According to GFN1-xTB (tight binding), Nb has a ΔE vs. FCC of -156.6 meV per atom.
According to MACE-MPA-0 (machine-learned potential), Ni in Im-3m has a ΔE vs. FCC of 85.15 meV per atom.